{"formula": "Ga2ZnSeS3", "sg": "Cm", "xc": "HISS+SOC", "longitudinal acoustic velocity (polycrystalline average) [km/s]": 4.782, "isotropic aggregate V_S [km/s]": 2.771, "Debye temperature (elastic) [K]": 329.5}